| formula | case | theory | remark | Arrhenius activation energy of the reaction from the adsorbed state (250 °C) [eV] | log10 of the rate constant of the reaction from the adsorbed state in s⁻¹ (250 °C) | log10 of the reaction probability per collision (250 °C) |
|---|---|---|---|---|---|---|
| NH2/NH-terminated amorphous Si3N4 (4.3 NH2/nm², 4.3 NH/nm²) | reaction Ru(PhEt)(Et-chd) → Ru(PhEt)* + Et-chd (Ru(PhEt)(Et-chd) = (1-ethyl-1,4-cyclohexadiene)(ethylbenzene)ruthenium) at a full inhibitor layer of butanal (bound by butanal → C4H8O*; 0.9 per nm²), 1.16 nm² cell, gas at 10 Pa | transition-state theory on rev-vdW-DF2//r²SCAN+rVV10 | not checked against measurements; from a constrained structure, not a true saddle; its edge-sharing tetrahedra may be unusually reactive; one patch of a glass that a learned potential made; the slab has a lower form; with estimated vibrations | 1.73 | -0.7 | -17.2 |
| amorphous SiO2 with 4.1 OH/nm² | reaction O-H* + HfCp(NMe2)3 → O-Hf(C5H5)(NMe2)2* + HNMe2 (HfCp(NMe2)3 = (cyclopentadienyl)tris(dimethylamido)hafnium) at a full inhibitor layer of bis(dimethylamino)dimethylsilane (bound by SiMe2(NMe2)2 + H* → SiC4H12N* + C2H7N; 2.1 per nm²), 1.45 nm² cell, gas at 10 Pa | transition-state theory on rev-vdW-DF2//r²SCAN+rVV10 | not checked against measurements; an unconfirmed saddle; one patch of a glass that a learned potential made; the slab has a lower form; with estimated vibrations | 0.84 | 1.7 | -11.5 |